Compound; System; Functional; Remark; Result
non-crystalline In-Zn oxide of metal composition In:Zn = 1:1; O atom (bonded to 3 In and 1 Zn at 1.99 to 2.28 Å), defect-free, quenched sample 5; r2SCAN; "such values missed their lab check; a learned potential made the glass"; "electric quadrupole coupling constant C_Q of the O-17 nucleus -1.92 MHz; ηQ 0.53"
amorphous indium gallium zinc oxide with an atomic ratio of In:Ga:Zn = 1:4:1; "O atom (bonded to 2 Ga and 1 Zn; to 2 Ga and 2 Zn without the defect; 2.92 Å from the defect) at an O vacancy (charge 0; the missing O was bonded to 1 Ga and 2 Zn; nearest metals Zn at 1.5 Å, Ga at 1.7 Å, Zn at 1.9 Å, Ga at 3.2 Å and In at 3.6 Å)"; LAK on r²SCAN geometries; "such values missed their lab check; a learned potential made the glass; includes a lasting rearrangement of the glass"; electric quadrupole coupling constant C_Q of the O-17 nucleus 4.58 MHz